DFT-PBEsol predicts that the (001) surface of Fe2IrRh6 (C2/m) (19.3-Å-thick slab) has a magnetic moment of 0.63 Bohr magnetons per atom.
WC predicts that a Se-for-Br substitution in KSrBr3 (R-3) (Se doping level: 16.7%) has a calculated largest spacing between adjacent energy levels near the Fermi level of 3.191 eV and a calculated energy of the lowest unoccupied state relative to the highest occupied state of 0.366 eV.